Simulation summary

1. Ag2As2S3Te2Se (Cm): PBE (remark: doubtful: the cell and its end members may not have kept one structure) ΔE_mix vs. Cm Ag2As2S3Te3 and Cm Ag2As2S3Se3 -0.880 meV/atom